According to r2SCAN, an In atom (bonded to 6 O; to 5 O without the defect; 2.73 Å from the defect) at interstitial H (charge +1; as a hydroxyl; nearest metals Ga at 2.6 Å, In at 2.7 Å, In at 2.7 Å, Ga at 3.0 Å and Zn at 3.4 Å) in amorphous InGaZnO4 (a-InGaZnO4) (remark: not checked against measurements; a learned potential made the glass; includes a lasting rearrangement of the glass; without the cell's charged background, about 0.2 eV higher per unit of positive charge; with the core hole its sign may differ) has an In 1s binding energy shift in the initial-state approximation, relative to the In mean in the pristine film of 0.26 eV and a ΔE_B(In 1s, initial state) with respect to the same site in the defect-free cell of 0.09 eV.

According to r2SCAN, an In atom (bonded to 6 O; 3.09 Å from the defect) at interstitial H (charge -1; as H on metal; nearest metals In at 1.8 Å, In at 3.1 Å, In at 3.4 Å, In at 3.5 Å and In at 3.5 Å) in amorphous multicomponent oxide with In, Ga and Zn cations in a mole ratio of 4:1:1 (remark: not checked against measurements; a learned potential made the glass; usually not the lowest form at this charge; without the cell's charged background, about 0.2 eV higher per unit of positive charge; with the core hole its sign may differ) has an In 1s binding energy shift in the initial-state approximation, relative to the In mean in the pristine film of 0.15 eV and a ΔE_B(In 1s, initial state) with respect to the same site in the defect-free cell of 0.07 eV.

At the r2SCAN level, an In atom (neighbours O at 2.04, 2.06, 2.10, 2.20 and 2.47 Å; nearest metal Zn at 3.18 Å) in In-Zn-O in the amorphous phase (In:Zn at. ratio 1:2) (defect-free, quenched sample 4) (remark: not checked against measurements; a learned potential made the glass) shows an In 1s binding energy shift in the initial-state approximation, relative to the In mean in the pristine film of 0.16 eV.

According to r2SCAN, an In atom (bonded to 5 O; 3.39 Å from the defect) at an O vacancy holding two H (charge 0; as two H on metals; the missing O was bonded to 1 In, 1 Ga and 1 Zn; nearest metals Zn at 2.1 Å, Ga at 2.2 Å, In at 2.6 Å, Ga at 2.8 Å and Zn at 3.1 Å) in amorphous multicomponent oxide with In, Ga and Zn cations in a mole ratio of 1:4:1 (remark: not checked against measurements; a learned potential made the glass; with the core hole its sign may differ) has an In 1s binding energy shift in the initial-state approximation, relative to the In mean in the pristine film of 0.21 eV and a ΔE_B(In 1s, initial state) with respect to the same site in the defect-free cell of -0.07 eV.

At the r2SCAN level, an In atom (bonded to 5 O; 3.56 Å from the defect) at an O vacancy holding two H (charge +2; as one H on metal and a hydroxyl; the missing O was bonded to 3 In and 1 Ga; nearest metals In at 2.1 Å, Ga at 2.2 Å, In at 2.2 Å, In at 2.5 Å and In at 3.4 Å) in amorphous In-Ga oxide (In:Ga = 3:1) (remark: not checked against measurements; a learned potential made the glass; without the cell's charged background, about 0.2 eV higher per unit of positive charge; with the core hole its sign may differ) shows an In 1s binding energy shift in the initial-state approximation, relative to the In mean in the pristine film of 0.20 eV and a ΔE_B(In 1s, initial state) with respect to the same site in the defect-free cell of 0.03 eV.

At the r2SCAN level, an In atom (bonded to 6 O; 3.97 Å from the defect) at an O vacancy (charge +2; the missing O was bonded to 4 In; nearest metals In at 2.2 Å, In at 2.4 Å, In at 2.5 Å, In at 2.8 Å and Zn at 3.3 Å) in amorphous multicomponent oxide with In, Ga and Zn cations in a mole ratio of 3:1:1 (remark: not checked against measurements; a learned potential made the glass; includes a lasting rearrangement of the glass; without the cell's charged background, about 0.2 eV higher per unit of positive charge; with the core hole its sign may differ) shows an In 1s binding energy shift in the initial-state approximation, relative to the In mean in the pristine film of -0.11 eV and a ΔE_B(In 1s, initial state) with respect to the same site in the defect-free cell of 0.25 eV.

At the r2SCAN level, an In atom (with a share of the trapped electrons; neighbours O at 2.14, 2.19 and 2.23 Å; nearest metal Ga at 2.99 Å; 1.63 Å from the defect) at an O vacancy (charge 0; the missing O was bonded to 1 In and 2 Ga; nearest metals In at 1.6 Å, Ga at 1.8 Å, Ga at 2.1 Å, In at 2.9 Å and In at 3.6 Å) in amorphous multicomponent oxide with In, Ga and Zn cations in a mole ratio of 2:3:1 (remark: not checked against measurements; a learned potential made the glass; with the core hole its sign may differ) shows an In 1s binding energy shift in the initial-state approximation, relative to the In mean in the pristine film of -0.01 eV and a ΔE_B(In 1s, initial state) with respect to the same site in the defect-free cell of -0.11 eV.

According to r2SCAN, an In atom (bonded to 6 O; 3.95 Å from the defect) at an O vacancy holding one H (charge +1; as H on metal; the missing O was bonded to 3 In; nearest metals In at 2.1 Å, In at 2.2 Å, In at 2.5 Å, Zn at 3.1 Å and Zn at 3.1 Å) in In-Zn-O in the amorphous phase (In:Zn at. ratio 2:1) (remark: not checked against measurements; a learned potential made the glass; without the cell's charged background, about 0.2 eV higher per unit of positive charge; with the core hole its sign may differ) has an In 1s binding energy shift in the initial-state approximation, relative to the In mean in the pristine film of -0.23 eV and a ΔE_B(In 1s, initial state) with respect to the same site in the defect-free cell of 0.13 eV.